{"formula": "monoclinic Na2CrU2Se6", "sg": "C2/m, No. 12", "xc": "r2SCAN+rVV10", "atomic volume [Å³ per atom]": 26.2}
{"formula": "cubic ZrCoRuSn", "sg": "F-43m, No. 216", "xc": "r2SCAN", "atomic volume [Å³ per atom]": 16.2}
{"formula": "Y3MgAl2", "sg": "P-3m1", "xc": "r2SCAN", "atomic volume [Å³ per atom]": 24.4}
{"formula": "monoclinic MgNpS3", "sg": "P21/m, No. 11", "xc": "r2SCAN", "atomic volume [Å³ per atom]": 21.0}